Calculated properties

Formula, Space group, System, Method, Remark, Electron affinity [eV]
(112̄0)-oriented MgCdZn₂Te₄ surface, P3m1, film thickness 8.8 Å, DFT (r2SCAN), -, 3.26
CoTeI, -, "neutral cobalt vacancy defect (VCo) in a sheet, calculated in a cell of 36 atoms", DFT-PBEsol, doubtful, 4.62
Pb₂CdO₂I₂, C2/m, "nanosheet, layer count 2", HISS, -, 2.96
(112̄0)-oriented BaVRuO₆ surface, P312, film thickness 7.7 Å, DFT (r2SCAN), not the ground state, 4.80